Calculated properties

[transition-state theory on HSE06-D3(BJ)//r2SCAN+rVV10] amorphous SiO2 with 4.1 OH per nm², reaction O-H* + RuCpEt(CO)2 → O-Ru(C5H5)(CO)2* + C2H6 (RuCpEt(CO)2 = dicarbonyl(cyclopentadienyl)(ethyl)ruthenium), 1.45 nm² cell, gas at 10 Pa (remark: r2SCAN+rVV10 missed its lab check on sticking probabilities; an approximate top, which may be no true saddle; one patch of a glass that a learned potential made; the slab has a lower form): k_B T² d ln k/dT for the reaction from the adsorbed state at 250 °C = 1.10 eV, log10 of the rate constant from the adsorbed state in s⁻¹ at 250 °C = 3.5, log10 of the back-reaction rate constant in s⁻¹ at 250 °C = -2.6, log10 of the probability of reaction per gas-surface collision at 250 °C = -5.6